PBEsol run on (101)-oriented alpha-cristobalite SiO2 with 4.9 Q3 Si-OH surface sites per nm², band of the antisymmetric deformation of CH3 bonded to C (6 modes per cell) at the reacting site after the step O-HfCl3* + tBuOH → O-HfCl2(OtBu)* + HCl (earlier: HfCl4 binds at O-H and loses Cl as HCl), 1.6 nm² cell (remark: such values missed their lab check in r2SCAN+rVV10; the product may have lower forms) finished: intensity-weighted ⟨ν̃_harm⟩ = 1429 cm⁻¹